First-principles data

Compound & Symmetry & System & Functional & Complexity factor with 10²⁰ electrons per cm³ at 600 K & Ratio of the best axis's peak power factor with electrons at 600 K to the worst axis's at that doping & Complexity factor with 10²⁰ holes per cm³ at 600 K & Ratio of the best axis's peak power factor with holes at 600 K to the worst axis's at that doping \\
\hline
Cs2CuSb & Cmcm & temperature: 600, doping: 20 & DFT (r2SCAN) & 5.8 & 2.4 & 0.7 & 9.2 \\